Calculated properties

1. CrIr2Zn (space group P4/mmm, no. 123), (110) slab, 3.8 Å film: r2SCAN work function 4.96 eV
2. Hf2GeSb (space group P63/mmc, no. 194), bismuth at the germanium position (BiGe), 1 in 8: HSE06 substitution energy 1.47 eV
3. Co5Ni (space group P-62m), (10-10) surface, 3.7 Å film: r2SCAN work function 4.49 eV
4. Ti3Co4Cu (space group R-3m), Pt substituting for Co (next to 6 Co, 3 Cu and 5 Ti), 1 in 16: r2SCAN+rVV10 (remark: doubtful: the cells may be in different spin or electronic states, so their differences needn't come from the stated change) substitution energy -2.66 eV
5. YMn2Si2 (space group I4/mmm, no. 139): rev-vdW-DF2 density of states N(E) averaged over approximately EF ± 0.4 eV 0.633 states/eV per atom, spin polarization ratio near the Fermi energy -4.19 %, maximum site-projected spin moment 1.744 Bohr magnetons; vs experiment: ordered moment = 2.4 μB (for Mn)
6. Zr5Te6 (space group P-3m1), I substituting for Te (site 1 of 3), 1 in 18: HSE06 density of states N(E) averaged over approximately EF ± 0.4 eV 0.424 states/eV per atom
7. Ca3FeN3 (space group Cmcm, no. 63), (001) slab, 9.9 Å film: r2SCAN maximum site-projected spin moment 2.314 Bohr magnetons
8. Cd2HgSe2Te (space group Imm2, no. 44): HSE12+SOC computed energy gap 0.77 eV
9. Zn3In2Ge3N8 (space group Pm, no. 6), oxygen at the nitrogen position (ON) (site 2 of 8), 1 in 16: r2SCAN+rVV10 computed highest occupied to lowest unoccupied eigenvalue gap 0.000 eV
10. Ca3Pd2Sn3 (space group C2/m), (010) surface, 6.9 Å film: HSE12s computed energy gap 0.00 eV
11. InSbSe2 (space group R-3m, no. 166), arsenic at the selenium position (AsSe), 1 in 14: PBEsol substitution energy 0.59 eV
12. NbMoNi14 (space group P4/mmm), Zn substituting for Ni (site 2 of 5), 1 in 28: MS1 density of states N(E) averaged over approximately EF ± 0.4 eV 0.671 states/eV per atom, spin polarization ratio near the Fermi energy -36.27 %, cell spin magnetic moment 6.795 Bohr magnetons, maximum site-projected spin moment 1.057 Bohr magnetons